crystal & symmetry & theory & remark & result \\
\hline
InTi$_{4}$C$_{2}$ & Cmcm & DFT-r2SCAN & - & degree of cancellation of the positive thermal expansivity contribution by negative-γ phonon modes at T = 300 K (r2SCAN meta-GGA) 0.00 %; direction-averaged CLTE at 300 K (full QHA with r2SCAN) 7.6 ppm/K \\
MgCaF$_{4}$ & C2/c & DFT-r2SCAN & - & theoretical density 3.18 g/cc; energy relative to competing phases 36 meV per atom; cohesive energy 5.22 eV/atom \\
(011) NbNa$_{2}$RbO$_{4}$ surface & P2$_{1}$/m & DFT-r2SCAN & perhaps lowered by a distortion & specific surface energy 0.3 J m⁻² \\
RhHfLa & P4/nmm & r2SCAN+rVV10 & - & shear modulus 20 GPa; tensile modulus 57 GPa \\